DFT results

Task: estimate the r2SCAN+D3(BJ) result for C₄H₃N₃ (Pc) (uniaxial [001] strain of +4.5%).
Answer: elastic strain energy 2.834 meV/atom and applied uniaxial stress (σ > 0 for tension) 1.757 GPa

Task: estimate the r2SCAN-L result for In2Al5Sb6As (R3m) (-1.5% biaxial strain in the (0001) plane).
Answer: elastic strain energy 4.933 meV/atom and average in-plane stress (σ_xx + σ_yy)/2 (tensile > 0) -1.733 GPa